DFT results

* ZnMn4S8 [F-43m]: r2SCAN meta-GGA real part of the dielectric function at 633 nm 5.8, imaginary part of the dielectric function at 633 nm 7.9
* Y3Ni4Cu2 [C2/m]: r2SCAN meta-GGA real part of the dielectric function at 633 nm -3.7, imaginary part of the dielectric function at 633 nm 19
* Rh2ZnSi [Fm-3m]: r2SCAN meta-GGA real part of the dielectric function at 633 nm 3.9, imaginary part of the dielectric function at 633 nm 14
* ordered CaAu2Ga0.5Al1.5 [P-4m2]: r2SCAN meta-GGA real part of the dielectric function at 633 nm -12, imaginary part of the dielectric function at 633 nm 16
* TaPd6Cu [P4/mmm]: r2SCAN meta-GGA real part of the dielectric function at 633 nm 7.7, imaginary part of the dielectric function at 633 nm 44
* YZrPd2 [Amm2]: r2SCAN meta-GGA real part of the dielectric function at 633 nm -1.0, imaginary part of the dielectric function at 633 nm 19
* Ca3Zn11 [Immm]: r2SCAN meta-GGA real part of the dielectric function at 633 nm -15, imaginary part of the dielectric function at 633 nm 18
* Mg2Au2Zn [Immm]: r2SCAN meta-GGA real part of the dielectric function at 633 nm -6.5, imaginary part of the dielectric function at 633 nm 15